First-principles data

Compound; Symmetry; Case; Functional; Remark; Result
Zn2BeTe3; Cmc21; temperature: 300; Boltzmann equation in r²SCAN; -; "r²SCAN-calculated mean κph at 300 K 13.7 W/m·K; minimum principal component of κph(300 K) from the BTE at the r²SCAN level 13.45 W/m·K; max-to-min anisotropy ratio of the phonon thermal conductivity at 300 K from r²SCAN BTE calculations 1.05; r2SCAN BTE mode-averaged phonon linewidth normalized by frequency at 300 K 0.65 %; relative coherence contribution to the lattice thermal conductivity at 300 K (BTE, r2SCAN) 0.58 %"
CaDyTiNbO4N2; Pc, #7; -; hybrid DFT (HSE06); 4f levels left out; theoretical band gap Eg 2.83 eV
Rb2AgAu2; Immm, #71; -; r²SCAN+rVV10; -; E_form -0.19 eV atom⁻¹
LaIr4Sn3Sb9; R3, #146; temperature: 300, bands: hse06, carriers: electrons, doping: 19; phonons at Γ and the response to a field (r²SCAN+rVV10); -; "static permittivity entered in the AMSET transport calculation 55.1; effective polar phonon energy 10 meV"
(001)-oriented Zr2CoNiGeSb surface; I212121, #24; no spin; DFT (r2SCAN); -; surface energy per unit area 1.95 J/m^2
potassium iron disulfide; P21/c, #14; -; DFT (r2SCAN); -; bulk modulus B 22 GPa
TiSn2O4; P42/mbc; -; DFT (r2SCAN); -; "calculated density 5.38 g/cm³; decomposition energy ΔEd (compound minus competing phases) 23 meV atom⁻¹; energy of cohesion 5.43 eV atom⁻¹"
Ti2Be2C3; P-3m1, #164; -; DFT (r2SCAN); -; "unscreened plasma frequency ωp from the r²SCAN functional 3.03 eV; electrical resistivity of a square nanowire 8 nm wide at 300 K (r2SCAN) 34.7 μΩ-cm; phonon-limited resistivity at 77 K from the Ziman formula (r2SCAN) 0.56 μΩ-cm; electron transport lifetime τtr at 300 K (Drude model, r2SCAN) 33.1 fs; temperature coefficient of resistivity (TCR) due to electron-phonon scattering at 300 K 0.566 % per K; ρ_max/ρ_min over crystal directions in r2SCAN 3.69"
Ti3AlN; Pm-3m, #221; -; DFT (r2SCAN); -; "photon-energy span of the hyperbolic band 0.00 eV; chroma in the L*a*b* color space 6; CIELAB L* 78; redness (a*) -6; CIE 1976 colour parameter b* 1; minimum plasma energy over polarizations 2.14 eV"
SrCuPH; P4/nmm, #129; -; r²SCAN+rVV10; -; "calculated density 4.61 g/cm³; decomposition energy ΔEd (compound minus competing phases) 55 meV atom⁻¹; energy of cohesion 3.66 eV atom⁻¹; density of states at the Fermi level 0.38 per eV per atom"
thallous arsenate; P63, #173; -; DFT (r2SCAN); -; E_form -1.18 eV atom⁻¹
MoOs3Si4; R3, #146; spin-orbit: if heavy; the bands' velocities (r²SCAN, with PBEsol's spin-orbit correction); -; unscreened free-carrier plasma energy (r2SCAN meta-GGA, any SOC correction included) 2.56 eV
Cs2Rb6Pd; P-3m1, #164; -; r²SCAN+rVV10; the magnetic order is undecided; "maximum magnetic moment on an individual atom 0.03 μB; μ0M 0.01 T; Fermi-level spin polarization magnitude 4 %"
YCu3S3; R-3; -; MPB, on r²SCAN with the gap of HSE06; -; minimum center-to-center spacing of two waveguides at a wavelength of 1310 nm 1111 nm
Sc4Rh3Ir; I4/mmm, #139; -; DFT (r2SCAN); -; "calculated density 8.54 g/cm³; decomposition energy ΔEd (compound minus competing phases) 1 meV atom⁻¹; energy of cohesion 6.04 eV atom⁻¹; density of states at the Fermi level 0.27 per eV per atom"
Tl2SnI6; Fm-3m, #225; -; r²SCAN with the gap of HSE06, with independent particles; -; "extinction coefficient k of the film at 193 nm 1.77; film RI at 193 nm 1.29"
CuCd2GaS4; I-42m; temperature: 300; Boltzmann equation in PET-MAD, on a structure that the potential relaxed and DFT didn't; -; "coherence fraction κC/κL at 300 K (MLIP, BTE) 2.56 %; Γ_4ph/Γ_total of heat-carrying modes (300 K, BTE, ML potential) 19.2 %; cutoff MFP giving half of the total lattice thermal conductivity at 300 K by the BTE with a machine-learned force field 94.3 nm; a-axis lattice thermal conductivity at 300 K (BTE, machine-learned potential) 4.79 W/m·K; κph,b (300 K, MLIP + BTE) 4.79 W/m·K; κL along c at 300 K (MLIP-BTE) 4.85 W/m·K"
BPON2; Cc, #9; -; DFT (r2SCAN); -; "rigidity modulus 155 GPa; elastic modulus 349 GPa"
NaBiFeTaO6; R3; -; r²SCAN+U; -; "theoretical smallest direct gap 2.77 eV; theoretical band-gap energy (incl. SOC) 2.67 eV"
HgNiO2; R-3m, #166; temperature: 300; Boltzmann equation in r²SCAN+U; without scattering by spins; "r2SCAN+U BTE lattice thermal conductivity κ_lat at 300 K, averaged over x, y and z 21.41 W/m·K; smallest eigenvalue of the κ_lat tensor (r2SCAN+U, T = 300 K) 17.25 W/m·K; lattice thermal conductivity anisotropy κ_max/κ_min at 300 K (r2SCAN+U) 1.7"
LiBiSe2; R-3m, #166; -; r²SCAN+rVV10, quasi-harmonic to first order; -; "r²SCAN orientation-averaged coefficient of linear thermal expansion at 300 K 27.5 ×10⁻⁶ K⁻¹; thermodynamic Gruneisen parameter γth at T = 300 K from the r2SCAN meta-GGA 2.04; αV BT (300 K, r²SCAN) 3.41 MPa/K"
HgW2Te4; R-3m, #166; -; r²SCAN+rVV10; -; mean atomic volume 26.4 Å³ per atom
PtSnO4; Pnma, #62; -; DFT (r2SCAN); -; theoretical band gap Eg 1.38 eV
WTc4Si3; I4/mcm, #140; -; DFT (r2SCAN); -; "rigidity modulus 115 GPa; elastic modulus 304 GPa"